Relaxed structures from a DFT study of In on Al's site in Al2O3 (R-3c)

They can include metastable forms and reference structures, such as a clean host or a free molecule. Learned potentials proposed many of the starting structures, and made any amorphous part.

A periodic cell (Al75InO114, charge +1, net moment 1 μB), relaxed in HSEsol:
190
Lattice="4.73 10.9236 -4.3021 7.0951 -9.5581 -4.3021 -11.8251 -1.3654 -4.3021" pbc="T T T"
O -0.727 -1.482 -11.834
O 1.641 0.114 -11.838
O -0.914 1.366 -11.84
Al -0.007 -0.001 -11.006
Al -0.001 -2.736 -10.523
Al -2.365 1.367 -10.517
Al 2.36 1.371 -10.524
O -1.633 -5.345 -9.681
O -3.808 -4.096 -9.676
O 0.925 -4.092 -9.678
O -1.638 -2.844 -9.684
O -3.997 -1.253 -9.685
O 0.707 -1.252 -9.697
O 5.442 -1.249 -9.664
O -1.45 0 -9.686
O 3.282 0.003 -9.681
O -4.001 1.254 -9.679
O 0.721 1.252 -9.689
O 5.451 1.262 -9.691
O -1.644 2.842 -9.683
O 3.086 2.845 -9.692
O -3.811 4.091 -9.673
O 0.917 4.095 -9.688
O -1.645 5.348 -9.67
O 3.099 -2.814 -9.649
Al 2.322 -1.341 -8.885
Al -0.005 2.734 -8.859
Al 4.726 2.747 -8.859
Al -4.731 -5.454 -8.827
Al 0.005 -5.46 -8.843
Al -2.361 -1.37 -8.848
Al 7.098 -1.364 -8.844
Al -4.726 2.729 -8.841
Al -2.364 6.822 -8.835
Al -4.73 -8.183 -8.354
Al -2.365 -4.101 -8.369
Al 2.367 -4.098 -8.366
Al -4.703 0.008 -8.362
Al -0.019 0.005 -8.375
Al 4.758 0.039 -8.392
Al 9.46 0.002 -8.368
Al -2.365 4.099 -8.36
Al 2.364 4.104 -8.377
Al -4.74 8.189 -8.357
O 1.639 -0.131 -7.557
O 4.005 1.486 -7.554
O 1.434 2.737 -7.556
O -0.921 -9.56 -7.538
O -3.086 -8.306 -7.539
O -5.46 -6.716 -7.517
O -0.724 -6.721 -7.539
O -3.283 -5.458 -7.526
O 1.449 -5.461 -7.531
O -5.458 -4.216 -7.518
O -0.725 -4.217 -7.536
O 3.999 -4.187 -7.519
O -3.076 -2.626 -7.529
O 1.632 -2.621 -7.54
O 6.369 -2.614 -7.525
O -5.584 -1.397 -7.53
O -0.916 -1.368 -7.534
O 8.541 -1.355 -7.529
O 3.844 -1.32 -7.469
O -3.078 -0.113 -7.53
O 6.374 -0.107 -7.53
O -5.425 1.484 -7.523
O -0.734 1.482 -7.544
O 8.74 1.479 -7.531
O -3.274 2.738 -7.522
O 6.179 2.725 -7.534
O -5.452 3.982 -7.525
O -0.727 3.988 -7.531
O 4.012 3.992 -7.549
O 8.736 3.982 -7.528
O -7.811 5.57 -7.529
O -3.093 5.579 -7.519
O 1.638 5.572 -7.532
O -5.643 6.824 -7.518
O -0.924 6.831 -7.522
O -3.094 8.085 -7.531
Al 2.348 1.381 -6.763
Al -7.096 -6.834 -6.685
Al -2.366 -6.824 -6.7
Al 2.363 -6.827 -6.692
Al -4.705 -2.753 -6.685
Al -0.032 -2.749 -6.698
Al 9.467 -2.711 -6.696
Al -7.045 1.399 -6.669
Al -2.365 1.366 -6.694
Al 7.105 1.365 -6.694
Al -4.733 5.459 -6.693
Al -0.003 5.465 -6.695
Al 4.727 5.46 -6.698
Al -2.366 9.561 -6.706
Al 4.762 -2.756 -6.649
Al 2.366 -9.552 -6.214
Al -4.736 -5.469 -6.207
Al -0.001 -5.467 -6.217
Al 4.711 -5.458 -6.209
Al 2.298 -1.459 -6.243
Al -7.057 -1.371 -6.185
Al -2.374 -1.37 -6.22
Al 7.117 -1.367 -6.22
Al -4.708 2.741 -6.211
Al -0.012 2.735 -6.234
Al 4.747 2.736 -6.235
Al -9.478 2.767 -6.199
Al -2.365 6.83 -6.209
Al 2.36 6.833 -6.221
Al 7.091 6.802 -6.208
O 3.233 -0.011 -5.572
O 0.887 1.291 -5.469
O 3.084 2.663 -5.461
O 3.089 -8.08 -5.376
O 0.919 -6.826 -5.385
O 5.638 -6.826 -5.376
O -1.643 -5.574 -5.386
O 3.083 -5.577 -5.375
O -8.734 -3.996 -5.376
O -4.009 -3.991 -5.375
O 0.72 -3.99 -5.382
O 5.448 -3.993 -5.362
O -6.175 -2.74 -5.373
O -1.454 -2.739 -5.386
O 3.277 -2.746 -5.377
O -8.738 -1.473 -5.408
O -4.003 -1.483 -5.371
O 0.707 -1.498 -5.385
O 5.489 -1.509 -5.367
O -6.352 0.115 -5.353
O -1.66 0.107 -5.384
O -8.546 1.356 -5.414
O -3.806 1.372 -5.373
O 5.661 1.36 -5.386
O -6.361 2.624 -5.378
O -1.635 2.62 -5.373
O -3.999 4.223 -5.374
O 0.718 4.209 -5.387
O 5.457 4.204 -5.379
O -1.45 5.467 -5.374
O 3.288 5.477 -5.388
O 0.718 6.719 -5.383
O 5.455 6.708 -5.375
O 3.082 8.303 -5.376
O 0.911 9.56 -5.38
O 7.804 -5.56 -5.345
Al -0.051 -0.04 -4.557
Al 2.358 4.155 -4.561
Al 4.726 -8.195 -4.538
Al -2.37 -4.101 -4.544
Al 2.355 -4.113 -4.533
Al -9.462 0 -4.545
Al -4.714 0.001 -4.533
Al 4.854 -0.039 -4.521
Al -2.359 4.103 -4.538
Al 4.722 8.18 -4.538
Al 2.367 -6.835 -4.063
Al -4.731 -2.733 -4.058
Al -0.01 -2.748 -4.057
Al -7.087 1.361 -4.056
Al -2.365 1.373 -4.063
Al -0.003 5.471 -4.061
Al 4.737 5.456 -4.067
Al 4.726 -2.749 -4.043
In 2.362 1.387 -3.909
O 1.641 -5.365 -3.225
O -0.923 -4.103 -3.231
O 3.808 -4.104 -3.218
O -3.097 -2.85 -3.226
O 1.636 -2.876 -3.223
O -5.452 -1.256 -3.221
O -0.77 -1.278 -3.237
O 4.004 -1.244 -3.246
O 1.36 -0.187 -3.215
O -3.283 0.006 -3.225
O 4.217 1.232 -3.208
O -5.45 1.256 -3.222
O -0.704 1.251 -3.241
O -3.089 2.851 -3.225
O 1.533 3.034 -3.187
O -0.942 4.119 -3.217
O 3.805 4.079 -3.243
O 1.647 5.408 -3.239
Al -2.386 -1.374 -2.391
Al 2.373 -1.431 -2.362
Al -0.058 2.756 -2.358
Al -0.02 -0.033 -1.901
O 0.914 -1.385 -1.053
O -1.649 -0.113 -1.077
O 0.732 1.472 -1.109

A periodic cell (Al75InO114), relaxed in HSEsol:
190
Lattice="4.73 10.9236 -4.3021 7.0951 -9.5581 -4.3021 -11.8251 -1.3654 -4.3021" pbc="T T T"
O -0.728 -1.48 -11.826
O 1.64 0.114 -11.837
O -0.914 1.367 -11.837
Al -0.002 -0.001 -10.996
Al 0.006 -2.731 -10.512
Al -2.364 1.366 -10.515
Al 2.364 1.365 -10.518
O -1.637 -5.342 -9.676
O -3.81 -4.09 -9.674
O 0.918 -4.098 -9.676
O -1.637 -2.841 -9.68
O 3.086 -2.844 -9.685
O -3.999 -1.253 -9.687
O 0.725 -1.253 -9.684
O 5.453 -1.252 -9.685
O -1.446 -0.001 -9.685
O 3.283 0 -9.689
O -4 1.255 -9.678
O 0.723 1.253 -9.689
O 5.452 1.255 -9.684
O -1.641 2.844 -9.685
O 3.088 2.843 -9.689
O -3.811 4.091 -9.677
O 0.917 4.094 -9.684
O -1.644 5.35 -9.676
Al 2.367 -1.365 -8.851
Al -0.001 2.728 -8.851
Al 4.728 2.732 -8.851
Al 0.003 -5.46 -8.838
Al -4.737 -5.449 -8.833
Al -2.361 -1.365 -8.846
Al 7.091 -1.362 -8.846
Al -4.725 2.728 -8.841
Al -2.365 6.823 -8.838
Al -4.729 -8.183 -8.355
Al -2.362 -4.098 -8.364
Al 2.362 -4.095 -8.365
Al -4.721 -0.002 -8.363
Al 0.001 0.001 -8.367
Al 4.728 0.001 -8.367
Al 9.459 0.003 -8.364
Al -2.363 4.097 -8.365
Al 2.365 4.094 -8.367
Al -4.74 8.189 -8.355
O 3.817 -1.382 -7.552
O -0.741 1.481 -7.552
O 4.017 3.997 -7.552
O -0.92 -9.56 -7.534
O -3.087 -8.305 -7.534
O -5.459 -6.715 -7.519
O -0.725 -6.72 -7.535
O -3.283 -5.458 -7.524
O 1.447 -5.463 -7.528
O -5.459 -4.214 -7.525
O -0.722 -4.212 -7.529
O 3.996 -4.204 -7.526
O -3.077 -2.624 -7.528
O 1.638 -2.622 -7.532
O 6.371 -2.614 -7.531
O -5.597 -1.402 -7.538
O -0.915 -1.365 -7.531
O 8.54 -1.352 -7.528
O -3.085 -0.115 -7.531
O 1.647 -0.118 -7.546
O 6.369 -0.11 -7.531
O -5.425 1.487 -7.521
O 4.008 1.485 -7.546
O 8.737 1.481 -7.529
O -3.274 2.737 -7.526
O 1.439 2.729 -7.546
O 6.181 2.73 -7.532
O -5.451 3.984 -7.525
O -0.726 3.988 -7.532
O 8.736 3.985 -7.528
O -7.812 5.572 -7.525
O -3.09 5.573 -7.528
O 1.64 5.571 -7.531
O -5.646 6.822 -7.519
O -0.922 6.826 -7.529
O -3.093 8.083 -7.535
Al -7.097 -6.829 -6.69
Al -2.366 -6.826 -6.694
Al 2.364 -6.826 -6.69
Al -4.712 -2.748 -6.692
Al -0.002 -2.734 -6.693
Al 4.732 -2.73 -6.697
Al 9.465 -2.706 -6.692
Al -7.047 1.4 -6.664
Al -2.366 1.363 -6.697
Al 2.364 1.365 -6.701
Al 7.098 1.365 -6.693
Al -4.729 5.462 -6.69
Al -0.002 5.464 -6.693
Al 4.727 5.463 -6.697
Al -2.364 9.557 -6.694
Al 2.361 -9.553 -6.21
Al -4.733 -5.468 -6.21
Al -0.001 -5.464 -6.213
Al 4.713 -5.448 -6.212
Al -7.055 -1.368 -6.2
Al -2.37 -1.373 -6.219
Al 2.368 -1.377 -6.231
Al 7.103 -1.366 -6.219
Al -4.71 2.738 -6.212
Al -0.013 2.733 -6.231
Al 4.738 2.74 -6.231
Al -9.479 2.767 -6.2
Al -2.367 6.828 -6.213
Al 2.36 6.834 -6.219
Al 7.091 6.806 -6.212
O 3.161 0.074 -5.456
O 0.848 1.321 -5.456
O 3.084 2.701 -5.456
O 3.089 -8.079 -5.374
O 0.918 -6.829 -5.382
O 5.637 -6.821 -5.374
O -1.643 -5.575 -5.383
O 3.083 -5.573 -5.375
O -8.737 -3.997 -5.374
O -4.007 -3.99 -5.378
O 0.721 -3.991 -5.376
O 5.448 -3.984 -5.373
O -6.174 -2.739 -5.374
O -1.451 -2.739 -5.385
O 3.28 -2.736 -5.377
O -8.738 -1.473 -5.402
O -4.003 -1.484 -5.372
O 0.72 -1.491 -5.385
O 5.469 -1.494 -5.383
O -1.664 0.106 -5.383
O -8.547 1.362 -5.402
O -3.81 1.369 -5.373
O 5.661 1.369 -5.385
O -6.361 2.624 -5.374
O -1.645 2.623 -5.377
O -4.004 4.212 -5.375
O 0.713 4.218 -5.385
O 5.458 4.209 -5.377
O -1.453 5.467 -5.376
O 3.288 5.483 -5.383
O 0.718 6.722 -5.385
O 5.455 6.71 -5.373
O 3.081 8.304 -5.372
O 0.912 9.561 -5.378
O 7.803 -5.556 -5.344
O -6.349 0.116 -5.345
Al -0.044 -0.034 -4.559
Al 4.78 -0.021 -4.559
Al 2.357 4.151 -4.559
Al 4.726 -8.191 -4.536
Al -2.367 -4.101 -4.544
Al 2.359 -4.099 -4.539
Al -9.461 0 -4.542
Al -4.716 -0.001 -4.531
Al -2.365 4.102 -4.539
Al 4.722 8.18 -4.531
Al 2.364 -6.83 -4.063
Al -4.734 -2.733 -4.062
Al -0.007 -2.738 -4.061
Al 4.724 -2.735 -4.064
Al -7.087 1.359 -4.053
Al -2.366 1.372 -4.064
Al -0.003 5.471 -4.061
Al 4.736 5.459 -4.064
In 2.364 1.365 -3.912
O 1.642 -5.361 -3.224
O -0.923 -4.099 -3.229
O 3.81 -4.099 -3.223
O -3.1 -2.851 -3.226
O 1.634 -2.873 -3.219
O -5.451 -1.256 -3.222
O -0.781 -1.28 -3.236
O 4.002 -1.247 -3.232
O 1.335 -0.184 -3.184
O -3.286 0.006 -3.223
O 4.221 1.248 -3.184
O -5.451 1.257 -3.217
O -0.717 1.253 -3.232
O -3.091 2.845 -3.223
O 1.538 3.031 -3.184
O -0.941 4.117 -3.219
O 3.808 4.09 -3.232
O 1.646 5.412 -3.236
Al -2.39 -1.373 -2.39
Al 2.37 -1.425 -2.362
Al -0.054 2.755 -2.362
Al -0.023 -0.034 -1.898
O -1.651 -0.112 -1.072
O 0.728 1.476 -1.1
O 0.909 -1.387 -1.042
